Crystal, Symmetry, Case, Method, Average DOS within approximately ±0.4 eV of the Fermi level [states/eV per atom]
NiPt2HfSi4, "Pm, no. 6", "Pd substitutional on Pt (PdPt) (9-fold site), 1 in 8", HSE03, 0.273